[vdW-DF-cx] RuNiSi4 (space group P4/mmm, no. 123), substitutional Mn impurity at the Ru site (Mn_Ru), 1 in 4 (remark: doubtful: it includes the strain energy of another functional's geometry): energy of substitution = 0.5 eV
[LDA] PbF4 (space group I4/mmm, no. 139), nanosheet, 1 layer: average electron effective mass = 1.07 m0
[WC] FePt, thin (110)-oriented layer, about 8 Å thick, with Co for the outermost Fe: density of states within about 0.2 eV of the Fermi energy = 1.079 states/eV per atom, spin polarization near E_F = -47.34 %, largest atomic spin magnetic moment = 2.951 μB
[HSE06@PBE] (10-10) InGaS3 surface (space group R32, no. 155), 5.5 Å film: CBM depth below vacuum = 4.1 eV
[MACE-MPA-0+D3(BJ) (machine-learned potential)] Hf2SnSO5, sheet: alloy formation energy referenced to the corresponding Hf2SnS6 and Hf2SnO6 sheets = 78.09 meV per atom
[GGA-PBEsol] defect chalcopyrite ZnGa2S4 (space group I-4), Pb substituting for Ga (site 1 of 2), 1 in 10: calculated largest energy gap near the Fermi level = 1.030 eV, calculated ε(lowest unoccupied) − ε(highest occupied) = 0.167 eV
[r²SCAN] ordered Sn0.25Si0.75C (space group R3m, no. 160): average electron effective mass = 0.31 m0
[GGA-PBE] InGaSTe (space group C2): ΔH_f = -0.3 eV atom⁻¹
[GGA-PBE] TiAsCl (space group P3m1, no. 156), neutral interstitial Li (Li_i), under +1% of biaxial strain in the (0001) plane, 27-atom cell, from the pure elements (remark: doubtful: it includes the strain energy of another functional's geometry): defect formation enthalpy ΔH_f = -1.1 eV
[GGA-PBE] rock-salt BaTe (space group Fm-3m), neutral H interstitial, 32-atom cell: calculated largest energy gap near the Fermi level = 1.335 eV, calculated ε(lowest unoccupied) − ε(highest occupied) = 0.358 eV
[GGA-PBEsol] ordered Sn0.5Si0.5O2 (space group Cmmm, no. 65), neutral Si-on-Sn antisite defect (Si_Sn), 24-atom cell, from the pure elements: defect formation enthalpy ΔH_f = -2.7 eV
[GGA-PBE] Cd3Hg2Zn2Te7 (space group R3m, no. 160), substitutional Sb impurity at the Te site (Sb_Te) (site 3 of 7), 14.3% Sb: a-axis lattice constant = 4.550 Å, c-axis lattice parameter = 80.19 Å, average of the 4 shortest interatomic distances from the doping site = 2.855 Å, relative change in mean atomic volume = -0.735 %